{"formula": "GaAlS₃", "sg": "R32", "xc": "r2SCAN", "elastic modulus C13 [GPa]": 56.47, "elastic modulus C33 [GPa]": 183.3, "elastic modulus C44 [GPa]": 36.95, "ν (Hill average)": 0.303, "polycrystalline longitudinal sound velocity [km s⁻¹]": 6.748, "shear sound speed (polycrystalline) [km s⁻¹]": 3.589}
{"formula": "ZrAlC₂", "sg": "P4/mmm", "xc": "HSE06", "elastic modulus C13 [GPa]": 113.1, "elastic modulus C33 [GPa]": 266.2, "elastic modulus C44 [GPa]": 69.74, "ν (Hill average)": 0.291, "polycrystalline longitudinal sound velocity [km s⁻¹]": 7.864, "shear sound speed (polycrystalline) [km s⁻¹]": 4.269}
{"formula": "SrPb2SnTe4", "sg": "P4/mmm", "xc": "PBEsol", "elastic modulus C13 [GPa]": 6.44, "elastic modulus C33 [GPa]": 107.8, "elastic modulus C44 [GPa]": 11.84, "ν (Hill average)": 0.261, "polycrystalline longitudinal sound velocity [km s⁻¹]": 3.261, "shear sound speed (polycrystalline) [km s⁻¹]": 1.854}
{"formula": "BaSrTe2", "sg": "R3m", "xc": "PBEsol", "elastic modulus C13 [GPa]": 21.26, "elastic modulus C33 [GPa]": 67.55, "elastic modulus C44 [GPa]": 21.99, "ν (Hill average)": 0.275, "polycrystalline longitudinal sound velocity [km s⁻¹]": 3.323, "shear sound speed (polycrystalline) [km s⁻¹]": 1.850}
{"formula": "TaNbCrRu", "sg": "P4mm", "xc": "PBEsol", "elastic modulus C13 [GPa]": 157.6, "elastic modulus C33 [GPa]": 445.1, "elastic modulus C44 [GPa]": 69.48, "ν (Hill average)": 0.332, "polycrystalline longitudinal sound velocity [km s⁻¹]": 5.638, "shear sound speed (polycrystalline) [km s⁻¹]": 2.825}
{"formula": "VReP₂", "sg": "P3̄m1", "xc": "PBEsol", "elastic modulus C13 [GPa]": 180.0, "elastic modulus C33 [GPa]": 460.7, "elastic modulus C44 [GPa]": 238.0, "orientationally averaged unscreened plasma frequency [eV]": 4.775, "ωp (basal plane) [eV]": 4.601, "ħω_p,c [eV]": 5.104}
{"formula": "BaGe2I6", "sg": "R-3m", "xc": "rVV10", "elastic modulus C13 [GPa]": 11.42, "elastic modulus C33 [GPa]": 24.38, "elastic modulus C44 [GPa]": 7.81, "ν (Hill average)": 0.292}
{"formula": "InAl₃P₃Sb", "sg": "P3m1", "xc": "HSE06", "elastic modulus C13 [GPa]": 37.46, "elastic modulus C33 [GPa]": 154.8, "elastic modulus C44 [GPa]": 32.61, "ν (Hill average)": 0.271, "empirically predicted hardness HV [GPa]": 6.026, "polycrystalline longitudinal sound velocity [km s⁻¹]": 5.955}
{"formula": "LiZnSBr", "sg": "P3m1", "xc": "PBEsol", "elastic modulus C13 [GPa]": 25.20, "elastic modulus C33 [GPa]": 65.62, "elastic modulus C44 [GPa]": 10.17, "ν (Hill average)": 0.335, "polycrystalline longitudinal sound velocity [km s⁻¹]": 4.312, "shear sound speed (polycrystalline) [km s⁻¹]": 2.148}
{"formula": "NaCd₂AlS₄", "sg": "I4̄2m", "xc": "vdW-DF3-opt2", "elastic modulus C13 [GPa]": 44.41, "elastic modulus C33 [GPa]": 46.62, "elastic modulus C44 [GPa]": 23.77, "ν (Hill average)": 0.365, "polycrystalline longitudinal sound velocity [km s⁻¹]": 4.420, "shear sound speed (polycrystalline) [km s⁻¹]": 2.037}
{"formula": "YIrH₆", "sg": "R3̄m", "xc": "PBEsol", "elastic modulus C13 [GPa]": 49.19, "elastic modulus C33 [GPa]": 146.0, "elastic modulus C44 [GPa]": 40.71, "ν (Hill average)": 0.253, "polycrystalline longitudinal sound velocity [km s⁻¹]": 4.596, "shear sound speed (polycrystalline) [km s⁻¹]": 2.644}
{"formula": "KScS₂", "sg": "P3̄m1", "xc": "HISS", "elastic modulus C13 [GPa]": 21.57, "elastic modulus C33 [GPa]": 113.4, "elastic modulus C44 [GPa]": 25.00, "ν (Hill average)": 0.248, "polycrystalline longitudinal sound velocity [km s⁻¹]": 6.045, "shear sound speed (polycrystalline) [km s⁻¹]": 3.499}
{"formula": "CdSrICl3", "sg": "R3m", "xc": "optB88-vdW", "elastic modulus C13 [GPa]": 15.09, "elastic modulus C33 [GPa]": 21.81, "elastic modulus C44 [GPa]": 7.21, "ν (Hill average)": 0.351, "polycrystalline longitudinal sound velocity [km s⁻¹]": 2.800, "shear sound speed (polycrystalline) [km s⁻¹]": 1.341}
{"formula": "Ga4Al3N7", "sg": "R3m", "xc": "PBEsol", "elastic modulus C13 [GPa]": 85.97, "elastic modulus C33 [GPa]": 410.5, "elastic modulus C44 [GPa]": 95.64, "ν (Hill average)": 0.260, "empirically predicted hardness HV [GPa]": 16.70, "polycrystalline longitudinal sound velocity [km s⁻¹]": 8.314}
{"formula": "CoNi3Pt2", "sg": "P3m1", "xc": "PBEsol", "elastic modulus C13 [GPa]": 146.1, "elastic modulus C33 [GPa]": 391.9, "elastic modulus C44 [GPa]": 69.95, "largest local spin magnetic moment μ_spin [Bohr magnetons]": 1.818, "ν (Hill average)": 0.322, "polycrystalline longitudinal sound velocity [km s⁻¹]": 5.178}
{"formula": "Mg₂HgZn₅S₈", "sg": "P3m1", "xc": "PBEsol", "elastic modulus C13 [GPa]": 45.15, "elastic modulus C33 [GPa]": 129.0, "elastic modulus C44 [GPa]": 19.36, "ν (Hill average)": 0.339, "polycrystalline longitudinal sound velocity [km s⁻¹]": 4.958, "shear sound speed (polycrystalline) [km s⁻¹]": 2.445}
{"formula": "HfRhAu₂", "sg": "P4/mmm", "xc": "HISS", "elastic modulus C13 [GPa]": 173.8, "elastic modulus C33 [GPa]": 235.5, "elastic modulus C44 [GPa]": 79.29, "ν (Hill average)": 0.376, "polycrystalline longitudinal sound velocity [km s⁻¹]": 3.999, "shear sound speed (polycrystalline) [km s⁻¹]": 1.785}
{"formula": "HfZrCN", "sg": "P4/mmm", "xc": "LDA", "elastic modulus C13 [GPa]": 109.5, "elastic modulus C33 [GPa]": 622.8, "elastic modulus C44 [GPa]": 175.7, "ν (Hill average)": 0.208, "polycrystalline longitudinal sound velocity [km s⁻¹]": 7.250, "shear sound speed (polycrystalline) [km s⁻¹]": 4.404}
{"formula": "SrMgAsBr", "sg": "P4/nmm", "xc": "PBEsol", "elastic modulus C13 [GPa]": 24.00, "elastic modulus C33 [GPa]": 46.71, "elastic modulus C44 [GPa]": 10.95, "ν (Hill average)": 0.308, "polycrystalline longitudinal sound velocity [km s⁻¹]": 3.673, "shear sound speed (polycrystalline) [km s⁻¹]": 1.934}
{"formula": "BaSr₂Ga₃Sn₃H₃", "sg": "R3", "xc": "PBEsol", "elastic modulus C13 [GPa]": 21.05, "elastic modulus C33 [GPa]": 51.90, "elastic modulus C44 [GPa]": 33.32, "ν (Hill average)": 0.195, "polycrystalline longitudinal sound velocity [km s⁻¹]": 3.967, "shear sound speed (polycrystalline) [km s⁻¹]": 2.441}
{"formula": "MgLaAgAu", "sg": "R3m", "xc": "PBEsol", "elastic modulus C13 [GPa]": 53.09, "elastic modulus C33 [GPa]": 75.20, "elastic modulus C44 [GPa]": 29.53, "orientationally averaged unscreened plasma frequency [eV]": 4.999, "ωp (basal plane) [eV]": 5.530, "ħω_p,c [eV]": 3.718}
{"formula": "SrZnO₂", "sg": "P3₁21", "xc": "PBEsol", "elastic modulus C13 [GPa]": 73.89, "elastic modulus C33 [GPa]": 131.9, "elastic modulus C44 [GPa]": 32.52, "ν (Hill average)": 0.362, "polycrystalline longitudinal sound velocity [km s⁻¹]": 5.251, "shear sound speed (polycrystalline) [km s⁻¹]": 2.439}
{"formula": "WNi₂", "sg": "P6/mmm", "xc": "PBEsol", "elastic modulus C13 [GPa]": 139.4, "elastic modulus C33 [GPa]": 583.1, "elastic modulus C44 [GPa]": 72.38, "ν (Hill average)": 0.325, "polycrystalline longitudinal sound velocity [km s⁻¹]": 5.544, "shear sound speed (polycrystalline) [km s⁻¹]": 2.823}
{"formula": "MgCd₂Zn₃Se₆", "sg": "P3m1", "xc": "PBEsol", "elastic modulus C13 [GPa]": 37.51, "elastic modulus C33 [GPa]": 100.1, "elastic modulus C44 [GPa]": 16.26, "ν (Hill average)": 0.342, "polycrystalline longitudinal sound velocity [km s⁻¹]": 4.013, "shear sound speed (polycrystalline) [km s⁻¹]": 1.966}